First-principles data

compound, space group, functional, intensity reflection coefficient at 450 nm [%], intensity reflection coefficient at 550 nm [%], intensity reflection coefficient at 633 nm [%], intensity reflection coefficient at 650 nm [%]
Hf2WB6, No. 191, r2SCAN meta-GGA, 41, 48, 58, 60
BaCu2Si, No. 63, r2SCAN meta-GGA, 40, 43, 45, 45
LaPtAl2Si, No. 107, r2SCAN meta-GGA, 52, 54, 53, 53
Ti6InSb, No. 200, r2SCAN meta-GGA, 53, 56, 55, 55
Sr2Au4ZnGe3, No. 115, r2SCAN meta-GGA, 55, 58, 52, 51
BaNi2Sb2, No. 12, r2SCAN meta-GGA, 31, 33, 47, 50
Hf3Ti7Ga3Sb3, No. 189, r2SCAN meta-GGA, 43, 53, 55, 55
Ti2As, No. 62, r2SCAN meta-GGA, 49, 50, 52, 52
VS2, No. 166, r2SCAN+rVV10, 30, 42, 47, 45
Ag3Zn, No. 59, r2SCAN meta-GGA, 80, 93, 93, 93
MgHfPdPt, No. 216, r2SCAN meta-GGA, 33, 40, 63, 65
Ir2Cu3Zn4, No. 12, r2SCAN meta-GGA, 54, 60, 65, 65
Rh3PtGe4, No. 6, r2SCAN meta-GGA, 50, 51, 50, 50
Zr3Te, No. 123, r2SCAN meta-GGA, 45, 53, 54, 54
Zr4C2BiS, No. 187, r2SCAN meta-GGA, 45, 54, 56, 56
LiPuN2, No. 141, r2SCAN meta-GGA, 28, 29, 25, 25
Y2Pd5Pt5, No. 47, r2SCAN meta-GGA, 58, 62, 65, 66
Sr3MgPt3, Cmcm, r2SCAN meta-GGA, 35, 41, 49, 50
ScPdZn2, Fm-3m, r2SCAN meta-GGA, 36, 50, 63, 62
ZrTi2Zn, P4/mmm, r2SCAN meta-GGA, 54, 56, 58, 58
MgPdAg2, No. 123, r2SCAN meta-GGA, 48, 66, 78, 79
Pd3Pt2Au, No. 123, r2SCAN meta-GGA, 66, 70, 74, 74
Y2CuSn, No. 38, r2SCAN meta-GGA, 35, 49, 52, 53
Y2NiGe6, No. 65, r2SCAN meta-GGA, 51, 57, 59, 59
ScCu, No. 62, r2SCAN meta-GGA, 48, 48, 51, 52
Y3Ni4P4, No. 71, r2SCAN meta-GGA, 40, 42, 45, 45
LaY2Se3, No. 164, r2SCAN+rVV10, 16, 47, 62, 65
CoCu7, No. 225, r2SCAN meta-GGA, 62, 71, 75, 76
Nb5Ga2Ge, No. 140, r2SCAN meta-GGA, 53, 54, 54, 54
Hf2Pt2Au, No. 127, r2SCAN meta-GGA, 42, 46, 47, 49
MoZnGa2, No. 139, r2SCAN meta-GGA, 51, 51, 47, 46
Y2AuGa, No. 123, r2SCAN meta-GGA, 49, 57, 61, 60